BeGe3Ni8 (Pm) by r2SCAN → energy of formation -0.27 eV/atom
MgCu5Cd4 (P4/m) by r2SCAN → redness a* less yellowness b* 16
Te3Se3 (Cm), (20-1) surface by r²SCAN+rVV10 → surface energy 0.15 J/m2
LaO11Sr2Ta3 (Pn-3) by PBE0 → computed least direct gap 2.69 eV, computed band gap with spin-orbit coupling 2.69 eV, density 7.33 g/cm³, energy above competing phases 172 meV/atom
As9Si13 (C2/m) by HSE06 → computed band gap 1.56 eV
CdCu5Se4Sn2Te4 (P-42m) by r2SCAN → volume 26.1 Å³/atom
aluminum diboride (AlB2) (P6/mmm) by phonons alone in r²SCAN, at 300 K → mean free path of electrons at 300 K in r2SCAN 27.3 nm
O14W5 (Cmmm) by r2SCAN → bulk modulus 217 GPa
BiLu3Mo2O12 (P2) by r²SCAN+U → bulk modulus 165 GPa
InO6Sb2 (P42/mnm) by PBEsol → density 6.58 g/cm³, energy above competing phases 58 meV/atom, states at Fermi level 0.16 per eV per atom
BaSrHgGe (F-43m), temperature: 300, mass of: Hg, mass: 65.4 by Boltzmann equation in r²SCAN, with Hg's mass set to 65.4 → share of the lattice thermal conductivity that is tunnelling between modes at 300 K by the Boltzmann equation in r2SCAN, with one element's mass changed 14.95 %, share of the heat-carrying phonons' scattering that is by four-phonon collisions at 300 K by the Boltzmann equation in r2SCAN, with one element's mass changed 12.7 %, free path beyond which half of the heat is carried at 300 K by the Boltzmann equation in r2SCAN, with one element's mass changed 5.2 nm, lattice thermal conductivity along a at 300 K by the Boltzmann equation in r2SCAN, with one element's mass changed 0.87 W/(m K), lattice thermal conductivity along b at 300 K by the Boltzmann equation in r2SCAN, with one element's mass changed 0.87 W/(m K), lattice thermal conductivity along c at 300 K by the Boltzmann equation in r2SCAN, with one element's mass changed 0.87 W/(m K)
Cu3TaTe2Se2 (F-43m) by HSE06 → computed band gap 2.09 eV